formula	space group	case	method	remark	result
Ca4HoO(BO3)3	Cm	-	r2SCAN meta-GGA	signs depend on the cell's orientation	electronic EO coefficient r62^el -0.76 pm/V; electronic EO coefficient r33^el 0.28 pm/V; electronic EO coefficient r21^el -0.77 pm/V; electronic EO coefficient r42^el -0.49 pm/V; electronic EO coefficient r31^el 0.39 pm/V; electronic EO coefficient r11^el 0.28 pm/V
W7Mo	Im-3m	-	r2SCAN meta-GGA	-	W root mean square displacement (1D RMSD) at 0 K 0.025 Å; Mo root mean square displacement (1D RMSD) at 0 K 0.029 Å
La13Gd3O24	C2, monoclinic	-	r²SCAN and HSE06	signs depend on the cell's orientation	piezo constant e34 -0.05 C/m²; piezo constant e36 -0.01 C/m²
molybdenum(VI) oxide (MoO3)	P6_3, hexagonal	-	r2SCAN meta-GGA	-	vibrational frequency with the highest IR intensity 714 cm^-1; highest infrared intensity among the vibrational modes 3572 km/mol; total infrared absorption intensity 6390 km/mol; highest longitudinal-optic (LO) polar mode frequency 939 cm^-1
potassium arsenite (KAsO2)	Pbcm, orthorhombic	at T = 300 K	r2SCAN meta-GGA	-	phonon frequency at which cumulative κ_lat reaches 50% of the total 58 cm^-1; phonon frequency at which cumulative κ_lat reaches 90% of the total 320 cm^-1
lacunar spinel AlMo4S8	F-43m, cubic	-	r²SCAN and HSE06	signs depend on the cell's orientation	piezoelectric coefficient d14 0.0 pC/N
neodymium oxyselenide (Nd2O2Se)	P-3m1, trigonal	at T = 600 K	r2SCAN meta-GGA	-	phonon frequency at which cumulative κ_lat reaches 50% of the total 77 cm^-1; phonon frequency at which cumulative κ_lat reaches 90% of the total 129 cm^-1
NbBr5	P-1	-	r²SCAN+rVV10	-	vibrational free energy at 50 K 21 meV per atom; vibrational free energy at 100 K 14 meV per atom; vibrational free energy at 200 K -15 meV per atom; vibrational free energy at 298 K -56 meV per atom; vibrational free energy at 600 K -223 meV per atom; vibrational free energy at 1000 K -504 meV per atom
potassium nickel(IV) periodate (KNiIO6)	P312, trigonal	-	r2SCAN meta-GGA	-	n_o 2.301; index of refraction for c-polarized light 1.580
CuPt-ordered InGaAs2	-	at T = 300 K	r²SCAN+rVV10	-	wavenumber below which modes carry 50% of the heat in a polycrystal with 100 nm grains 63 cm^-1; wavenumber below which modes carry 90% of the heat in a polycrystal with 100 nm grains 140 cm^-1
Ga2SbP	I-42d, tetragonal	CB electrons	r²SCAN with spin–orbit coupling	-	(S²σ/τ)_max at T = 600 K subject to abs(S) ≥ 100 μV/K 70 ×10¹⁰ W/(m K² s)
Ag2MgSiSe4	I-42m, tetragonal	-	r2SCAN meta-GGA	signs depend on the cell's orientation	second-order nonlinear coefficient d14 -9.82 pm/V
Sr3LaMnCrO8	Amm2, orthorhombic	-	r²SCAN+U	-	energy above the ground-state hull 0.0 meV per atom; crystal density 5.79 g/cm3
YCr2Al20	Fd-3m, cubic	-	r2SCAN meta-GGA	without LO-TO splitting	maximum zone-center phonon frequency (no LO-TO splitting) 421 cm^-1
Sr2SnTe3	Immm, orthorhombic	-	r²SCAN+rVV10	has imaginary modes; without LO-TO splitting	maximum zone-center phonon frequency (no LO-TO splitting) 143 cm^-1
Mn3Sb4(N2H4)2(OH)2S8	P-1, triclinic	-	r²SCAN+rVV10	-	u_rms(O) along a at 298 K 0.119 Å; b-axis RMS displacement of O at 298 K 0.103 Å; r.m.s. amplitude of thermal vibration of O along the c-axis at T = 298 K 0.121 Å; u_rms(N) along a at 298 K 0.131 Å; b-axis RMS displacement of N at 298 K 0.114 Å; r.m.s. amplitude of thermal vibration of N along the c-axis at T = 298 K 0.136 Å